At the AM05 level, monoclinic Sc2Mn2CoAl (C2/m) (remark: doubtful: it includes the strain energy of another functional's geometry) shows a formation energy referenced to the R-3m phases of Sc2Mn3Al and Sc2Co3Al of 16.40 meV per atom.